orthorhombic RhCoCuAl3 (010) (Amm2), thickness t = 6.2 Å by PBEsol => specific surface energy 1.7 J m⁻²
Nb8Mn (I4/mmm), (100) surface, 4.8 Å film by r2SCAN+rVV10 => specific surface energy 2.7 J m⁻²
triclinic CsHIF7 (010) (P-1), thickness t = 15.5 Å by r2SCAN => specific surface energy 0.2 J m⁻²
monoclinic CuP4 (010) (P2_1/c), thickness t = 7.3 Å by HSE06 (remark: doubtful: it includes the strain energy of another functional's geometry) => specific surface energy 0.6 J m⁻²
NaBi3O4Br2 (Amm2), (110) surface, 3.9 Å film by N12 (remark: doubtful: it includes the strain energy of another functional's geometry) => specific surface energy 0.3 J m⁻²
Mn3Ni (P63/mmc), (10-10) surface, 8.5 Å film by PBEsol => specific surface energy 3.1 J m⁻²
post-perovskite calcium metastannate (110), thickness t = 12.0 Å by HSE06 => specific surface energy 1.5 J m⁻²
MgZnO2 (I41/amd), (001) surface, 10.6 Å film by PET-OMat-S (machine-learned potential) => specific surface energy 0.7 J m⁻²
GaBi2 (I4/mmm), (110) surface, 13.2 Å film by LDA (remark: doubtful: it includes the strain energy of another functional's geometry) => specific surface energy 0.4 J m⁻²
BaSrPt (F-43m), (110) surface, 5.3 Å film by HSE06 (remark: doubtful: it includes the strain energy of another functional's geometry) => specific surface energy 0.4 J m⁻²
tetragonal Au5Sn4 (001) (I4/m), thickness t = 8.1 Å by optB88-vdW (remark: doubtful: it includes the strain energy of another functional's geometry) => specific surface energy 0.6 J m⁻²
V3W (Fm-3m), (110) surface, 4.3 Å film by HISS (remark: doubtful: it includes the strain energy of another functional's geometry) => specific surface energy 3.2 J m⁻²
cubic NiSeS (001) (P2_13), thickness t = 14.2 Å by PBEsol => specific surface energy 0.4 J m⁻²
CrB-type strontium monogermanide (001), thickness t = 14.5 Å by r2SCAN+SOC => specific surface energy 0.6 J m⁻²
Ir2Rh3 (P21/m), (010) surface, 7.6 Å film by HSE06 (remark: doubtful: it includes the strain energy of another functional's geometry) => specific surface energy 3.1 J m⁻²
orthorhombic ZrRhAs (010) (Pnma), thickness t = 3.9 Å by r2SCAN+D3(BJ)+SOC (remark: doubtful: it includes the strain energy of another functional's geometry) => specific surface energy 2.1 J m⁻²
ilmenite-type zinc metagermanate (10-11), thickness t = 16.5 Å by r2SCAN+D3(BJ) => specific surface energy 1.8 J m⁻²
rhombohedral BaPdGe2 (11-20) (R-3m), thickness t = 12.8 Å by r2SCAN => specific surface energy 0.7 J m⁻²
Pt2Cu (Cmcm), (010) surface, 11.5 Å film by r2SCAN+SOC => specific surface energy 2.3 J m⁻²
tetragonal Y3Ru2Au (110) (P4/mmm), thickness t = 7.2 Å by SevenNet-l3i5 (machine-learned potential) => specific surface energy 0.9 J m⁻²
Mg2IrSi2 (P4/mbm), (100) surface, 15.5 Å film by MACE-MPA-0 (machine-learned potential) => specific surface energy 1.2 J m⁻²
monoclinic NiAu2Sn4 (110) (C2/m), thickness t = 7.7 Å by GAM (remark: doubtful: it includes the strain energy of another functional's geometry) => specific surface energy 0.3 J m⁻²
NiBi3 (Pnma), (010) surface, 4.1 Å film by r2SCAN => specific surface energy 0.5 J m⁻²
Mn3Co (P63/mmc), (0001) surface, 7.8 Å film by MEAM (force field) => specific surface energy 1.5 J m⁻²